Simulation summary

## ordered MnS0.8Se0.2 (Cm, No. 8), on the lattice of Cd5S4Se
WC results
calculated band gap: 0.56 eV

## InZr3B (Pm-3m, No. 221)
optB88-vdW results
calculated band gap: 0.00 eV

## Au2Mg3 (R-3m)
r²SCAN results
calculated band gap: 0.00 eV

## Ni9Mo2Ti (Fmmm, No. 69)
r²SCAN+rVV10 results
calculated band gap: 0.00 eV

## NO2 (P-1)
sX-LDA results
calculated band gap: 4.13 eV

## TlRb2NaBr6 (R-3, No. 148), on the lattice of NaRb2TlCl6
DD-PBE0 results
calculated band gap: 3.39 eV

## ZrCl4 (I-42m)
HSE06+D3 results
calculated band gap: 5.82 eV

## thortveitite (Sc2Si2O7)
EV93 results
calculated band gap: 4.55 eV